First-principles data

With PBEsol, we obtain for CaCu5-type Cu5La a formation enthalpy of -0.13 eV atom⁻¹. Measurements on it find a formation enthalpy of -75.7 kJ/mol (298 K).

Calculations on Al3Ru2 (space group I4/mmm) with PBEsol yield a formation enthalpy of -0.68 eV atom⁻¹.

With PBE, we obtain for MgPbSe2 (space group R-3m) a formation enthalpy of -0.86 eV atom⁻¹.

With r²SCAN, we obtain for AgIr2Rh (space group P3m1) a formation enthalpy of 0.15 eV atom⁻¹.